Simulation summary

crystal & symmetry & system & theory & remark & heat of solution from its element [eV] \\
\hline
AlB2-type scandium diboride & - & dilute Mn solute & DFT (r2SCAN) & it replaces Sc; with a chemical potential of -2.66 eV for the replaced atom & -0.70 \\
C15 Co$_2$Ta & No. 227 & dilute V solute & DFT (r2SCAN) & it replaces Ta; with a chemical potential of -0.41 eV for the replaced atom & -0.33 \\
dimolybdenum carbide (Mo$_2$C) & No. 60 & dilute Ru solute & DFT (r2SCAN) & it replaces Mo; with a chemical potential of -0.08 eV for the replaced atom & 0.74 \\
titanium trialuminide (TiAl$_3$) & No. 139 & dilute Ru solute & DFT (r2SCAN) & it replaces Ti; with a chemical potential of -1.75 eV for the replaced atom & -1.44 \\
chromium aluminum carbide MAX phase & No. 194 & dilute O$_{C}$ center & DFT (r2SCAN) & with a chemical potential of -0.06 eV for the replaced atom & -2.29 \\
tantalum nitride (Ta$_5$N$_6$) & No. 193 & dilute Al solute & DFT (r2SCAN) & it replaces Ta; with a chemical potential of -1.7 eV for the replaced atom & -2.50 \\
titanium nickel silicide (Ti$_6$Ni$_{16}$Si$_7$) & No. 225 & dilute P solute & DFT (r2SCAN) & it replaces Si; with a chemical potential of -1.51 eV for the replaced atom & -1.92 \\
Ta-W compound TaW & No. 227 & dilute Mn solute & DFT (r2SCAN) & it replaces Ta; with a chemical potential of -0.03 eV for the replaced atom & 0.49 \\